Sc3IrZn2 [I4/mmm], I4/mmm order with 67% unlike pairs by LDA (remark: doubtful: it includes the strain energy of another functional's geometry) → formation energy per atom -0.60 eV per atom
LiPd2Zn [Fm-3m] by RPA@r²SCAN → formation energy per atom -0.60 eV per atom
Zr4FeNiSb2 [Pm] by MS2 (remark: doubtful: it includes the strain energy of another functional's geometry) → formation energy per atom -0.58 eV per atom
tetragonal lanthanum iron aluminum oxide La$_2$FeAlO$_6$ [P4/mmm] by r²SCAN → formation energy per atom -3.14 eV per atom
tetragonal In$_2$Sc$_6$ON [P4/mmm] by MS1 → formation energy per atom -1.36 eV per atom
monoclinic La$_6$SbPO$_6$ [Cm] by r²SCAN → formation energy per atom -3.14 eV per atom
trigonal ordered Hg$_{0.5}$Mg$_{0.5}$Se$_{0.5}$Te$_{0.5}$ [P3m1] by PBEsol → formation energy per atom -0.55 eV per atom
ZrSn3TeS7 [Pm] by MACE-MPA-0 (machine-learned potential) (remark: doubtful: it includes the strain energy of another functional's geometry) → formation energy per atom -0.59 eV per atom